Formula & Space group & System & Theory & Remark & Result \\
\hline
Hf$_{2}$NbS$_{5}$Te & Cm, #8 & - & rev-vdW-DF2 & - & near-Fermi-level density of states (DOS, window half-width ≈ 0.2 eV) 0.408 states/eV per atom \\
TaMo2B2 & P4/mbm & +1.6% biaxial strain in the (001) plane & MVS & - & near-Fermi-level density of states (DOS, window half-width ≈ 0.2 eV) 0.516 states/eV per atom \\
BaCa2Hg4 & Immm & - & GGA-PBEsol & - & near-Fermi-level density of states (DOS, window half-width ≈ 0.2 eV) 0.708 states/eV per atom \\
LaPtPb$_{2}$Si & I4mm, #107 & +2.4% [110] uniaxial strain, lateral dimensions fixed & optB88-vdW & - & near-Fermi-level density of states (DOS, window half-width ≈ 0.2 eV) 0.410 states/eV per atom; energy difference ΔE with respect to the unstrained lattice 4.021 meV atom⁻¹; uniaxial stress (tension positive) 1.897 GPa \\
FeNiAs & P$\bar{6}$2m, #189 & - & PBEsol+SOC & not the ground state & near-Fermi-level density of states (DOS, window half-width ≈ 0.2 eV) 0.803 states/eV per atom; max. atomic spin moment m$_{s}$ 1.524 μ_B; maximum magnitude of the site-projected orbital moment 0.049 μ_B \\
Co$_{2}$ZrSi$_{2}$ & I4/mmm, #139 & - & HSE06 hybrid DFT & - & near-Fermi-level density of states (DOS, window half-width ≈ 0.2 eV) 0.292 states/eV per atom; Hill shear modulus 136.2 GPa; Young's modulus E in the Hill approximation 334.8 GPa; elastic stiffness constant C$_{11}$ 366.7 GPa; elastic stiffness constant C$_{12}$ 129.5 GPa; elastic stiffness constant C$_{13}$ 123.5 GPa \\
InS & Fm$\bar{3}$m, #225 & external pressure of 1.5 GPa & HSE06 hybrid DFT & - & near-Fermi-level density of states (DOS, window half-width ≈ 0.2 eV) 0.413 states/eV per atom; mean magnitude of the group velocity on the Fermi surface 9.038 10⁵ m/s; relative enthalpy ΔH vs. the I4/mmm polymorph 144.5 meV atom⁻¹ \\
FeCo$_{3}$Ni$_{2}$ & Cmmm, #65 & - & DFT-LDA & - & near-Fermi-level density of states (DOS, window half-width ≈ 0.2 eV) 1.136 states/eV per atom; DOS spin polarization near E$_{F}$ -66.29 %; max. atomic spin moment m$_{s}$ 2.542 μ_B \\